[DFT-r2SCAN] Ta2V3Ni (R-3m): average volume per atom = 14.3 Å^3/atom
[PET-MAD-S 1.6 (machine-learned potential)] CsSr2F5 (I4/mmm): average volume per atom = 19.9 Å^3/atom
[DFT-PBEsol] Sr4Sb2O (I4mm): lowest zone-centre optic mode frequency (negative when imaginary) = 67.78 cm⁻¹
[DFT-PBEsol] In2GaN2As (P3m1): Hill-averaged shear modulus GH = 31.71 GPa, Young's modulus E in the Hill approximation = 85.95 GPa, second-order elastic constant C11 = 144.4 GPa, second-order elastic constant C12 = 76.13 GPa, second-order elastic constant C13 = 68.26 GPa, second-order elastic constant C33 = 180.6 GPa
[DFT-HSE06] SrCaMgAsBi (Cmc2_1), at the lattice parameters of SrCaMgAsSb: calculated bandgap energy = 1.42 eV
[DFT-HSE06] PbMgBiH (P4/nmm): average volume per atom = 23.0 Å^3/atom
[OFR2] LaScNi2Sn2 (P-3m1), under +2.25% shear between [11-20] and [0001]: density of states N(E) averaged over approximately EF ± 0.2 eV = 0.455 states/eV per atom, E_strain = 1.545 meV per atom, shear stress τ = 1.095 GPa
[rSCAN] Ba2AgP (R-3m): calculated Eg (direct) = 0.986 eV
[DFT-r2SCAN] Cs2NiF5 (P4/mmm): max. atomic spin moment ms = 0.837 μ_B
[MVS] CaVO3 (Cmcm): calculated bandgap energy = 1.21 eV
[DFT-HSE06] ZrCu2Sn (Fm-3m) (remark: without LO-TO splitting): highest-frequency Γ mode without LO–TO splitting = 181 cm⁻¹
[vdW-DF-cx] CoPdZn10 (C2/m): density of states N(E) averaged over approximately EF ± 0.4 eV = 0.343 states/eV per atom
[DFT-HSE06] NaAgPtF6 (P312): lattice parameter a = 5.893 Å, mass density = 5.128 g cm⁻³, average nearest-neighbor distance = 2.055 Å
[PET-OMAD-S (machine-learned potential)] MgRh2Al (P4/mmm): average volume per atom = 13.7 Å^3/atom
[rev-vdW-DF2] litharge (PbO), -3% [001] uniaxial strain (remark: without LO-TO splitting): highest-frequency Γ mode without LO–TO splitting = 391 cm⁻¹
[MACE-MPA-0 (machine-learned potential)] SrTiO3 (P2_1/m): formation energy = -3.27 eV/atom; vs measured: SrTiO3 (Pm-3m): formation enthalpy -3.46 eV/atom
[DFT-HSE06] Nb2W2CN3 (Pmm2), at the lattice parameters of V2W2CN3: calculated bandgap energy = 0.00 eV
[DFT-r2SCAN] CaLuGaSi (Amm2): average volume per atom = 22.7 Å^3/atom
[SCAN] YZrPt4Al2 (P-6m2): density of states N(E) averaged over approximately EF ± 0.2 eV = 0.547 states/eV per atom
[DFT-PBEsol] MgLaCu2 (P6_3/mmc): ρph(300 K) in the ab plane = 40.55 micro-ohm cm, 300 K lattice-scattering resistivity along c = 66.77 micro-ohm cm, electron-phonon mass enhancement parameter λ = 0.697, mean free path of electrons at room temperature = 2.798 nm
[MACE-MPA-0+D3(BJ) (machine-learned potential)] Zn3PBrI2 (Pm) (remark: without LO-TO splitting): highest-frequency Γ mode without LO–TO splitting = 340 cm⁻¹
[DFT-PBEsol] LiAs3 (C2/m): average volume per atom = 18.8 Å^3/atom
[DSH] tetragonal BaO2, under +4.5% shear between [001] and [110] (remark: doubtful: differences from other cells or methods may come from unequal k-meshes, smearings or other settings): calculated Eg (direct) = 5.460 eV
[DFT-r2SCAN] BaIr (R-3m), under 2 GPa pressure (remark: doubtful: the run may have ended in a false, metastable or unconverged electronic or spin state): density of states N(E) averaged over approximately EF ± 0.2 eV = 0.676 states/eV per atom, mean Fermi velocity ⟨vF⟩ = 3.191 10⁵ m/s, spin polarization around the Fermi energy = -18.21 %
[DFT-PBEsol] BaFeRhP2 (I-4m2): density of states N(E) averaged over approximately EF ± 0.2 eV = 0.443 states/eV per atom, Hill-averaged shear modulus GH = 59.32 GPa, Young's modulus E in the Hill approximation = 148.4 GPa, second-order elastic constant C11 = 208.6 GPa, second-order elastic constant C12 = 77.50 GPa, second-order elastic constant C13 = 57.22 GPa
[DFT-r2SCAN] SrYAl4 (F-43m), (110) in-plane biaxial strain of +1%, no out-of-plane cell relaxation (remark: without LO-TO splitting): highest-frequency Γ mode without LO–TO splitting = 333 cm⁻¹
[SG4] GeC (Iba2): average volume per atom = 11.3 Å^3/atom
[MACE-MPA-0 (machine-learned potential)] SrAg2Se2 (P-3m1): average volume per atom = 25.4 Å^3/atom
[SCAN] Mn2OsSn (F-43m): net magnetization = 2.00 Bohr magnetons per atom
[HISS] Ca3Mg2Cu2As4 (P-3m1): calculated bandgap energy = 1.23 eV
[SevenNet-l3i5 (machine-learned potential)] VNbCN (I4_1md): formation energy = -0.70 eV/atom
[DFT-HSE06] MoWAu10 (C2/m): density of states N(E) averaged over approximately EF ± 0.4 eV = 0.311 states/eV per atom, spin polarization around the Fermi energy = 14.25 %, max. atomic spin moment ms = 3.019 μ_B